First-principles data

Task: estimate the r2SCAN result for the (10-10) facet of Ba2Pd3Ag14 (R-3m).
Answer: work function Φ 3.64 eV

Q: What does r2SCAN give for the (121) surface of Ba3PbO (Imma)?
A: The ΔE_ads of undissociated NH3 at the r²SCAN level is -0.51 eV.

Task: estimate the r2SCAN result for TaV2O6 (P42/mnm).
Answer: magnetization M 0.33 Bohr magnetons per atom

Q: What does r²SCAN+rVV10 give for the (101) surface of Rh4GaGeAs2 (Pm)?
A: The surface formation energy is 1.78 J/m².